orthorhombic Be2 Hf2 Tl1 [Cmmm] | r2SCAN meta-GGA | states at Fermi level with spin-orbit coupling 0.42 per eV per atom
monoclinic ordered Ba<sub>3</sub>SbI<sub>1.5</sub>Cl<sub>0.5</sub> [C2/m] | r2SCAN+rVV10 | states at Fermi level with spin-orbit coupling 0.39 per eV per atom
rhombohedral Bi1 Mn4 Se8 [R-3m] | r2SCAN+rVV10 | states at Fermi level with spin-orbit coupling 0.31 per eV per atom
monoclinic B3 Ca1 W1 [P2<sub>1</sub>/m] | r2SCAN meta-GGA | states at Fermi level with spin-orbit coupling 0.24 per eV per atom | cohesive energy with spin-orbit coupling 6.05 eV/atom
monoclinic La3 Rh7 Sb4 [C2/m] | r2SCAN meta-GGA | states at Fermi level with spin-orbit coupling 0.53 per eV per atom
CoPt9Sn2 [P4/mmm] | r2SCAN meta-GGA | states at Fermi level with spin-orbit coupling 0.56 per eV per atom
monoclinic In1 Ir2 Y2 [C2/c] | r2SCAN meta-GGA | states at Fermi level with spin-orbit coupling 0.74 per eV per atom
monoclinic Au1 Pd3 Zn8 [C2/m] | r2SCAN meta-GGA | states at Fermi level with spin-orbit coupling 0.28 per eV per atom
orthorhombic Au1 Ba8 Ir1 Pt2 [Cmmm] | r2SCAN meta-GGA | states at Fermi level with spin-orbit coupling 0.35 per eV per atom
orthorhombic Nb2 Ru3 Sn1 [Cmmm] | r2SCAN meta-GGA | states at Fermi level with spin-orbit coupling 0.88 per eV per atom
hexagonal Au3 Li1 Na2 [P6<sub>3</sub>/mmc] | r2SCAN meta-GGA | states at Fermi level with spin-orbit coupling 0.26 per eV per atom
rhombohedral Fe6 Ga1 Ir1 [R-3m] | r2SCAN meta-GGA | states at Fermi level with spin-orbit coupling 0.48 per eV per atom